{"compound": "F-43m phase of ZnSe with Li-for-Zn substitution at 6.25% of the Zn positions (doping level 1.4×10²¹ cm⁻³)", "system": "periodic neutral impurities, r2SCAN lattice of the undoped host", "method": "DFT (r2SCAN)", "remark": "not checked against measurements", "Δ(E_V − E_F) due to SOC for the undoped host with rigid bands at the same hole concentration p [eV]": 0.102}